Simulation summary

- MgIrZn₂ [#225]: r²SCAN calculated electronic band gap Eg with SOC included 0.00 eV
- InTi₄N₃ [#194]: HSE calculated electronic band gap Eg with SOC included 0.00 eV
- Hf2Zr6Fe [P-62m]: r²SCAN calculated electronic band gap Eg with SOC included 0.00 eV
- Ba2Mg5Sn3 [Ibam]: HSE calculated electronic band gap Eg with SOC included 0.00 eV